DFT results

GeBi₂Te₄/WSe₂ vdW heterojunction | HSE06 with a spin-orbit shift | computed lower sheet's gap 1.720 eV | computed upper sheet's gap 0.532 eV
Bi2Te2Se on WS2 | HSE06 with a spin-orbit shift | computed lower sheet's gap 2.044 eV | computed upper sheet's gap 0.506 eV
SnS2 on BiTeBr | HSE06 with a spin-orbit shift | computed lower sheet's gap 1.226 eV | computed upper sheet's gap 2.457 eV
GeBi₂Te₄/SnSe₂ vdW heterojunction | HSE06 with a spin-orbit shift | computed lower sheet's gap 1.452 eV | computed upper sheet's gap 0.532 eV
MoSe₂/BiClTe vdW heterojunction | HSE06 with a spin-orbit shift | computed lower sheet's gap 1.337 eV | computed upper sheet's gap 1.795 eV
Bi₂Te₂S/WSe₂ vdW heterojunction | HSE06 with a spin-orbit shift | computed lower sheet's gap 1.720 eV | computed upper sheet's gap 0.576 eV
BiI₃/PbI₂ vdW heterojunction | HSE06 with a spin-orbit shift | computed lower sheet's gap 2.450 eV | computed upper sheet's gap 2.035 eV
BiClTe/phosphorene vdW heterojunction | HSE06 with a spin-orbit shift | computed lower sheet's gap 1.554 eV | computed upper sheet's gap 1.337 eV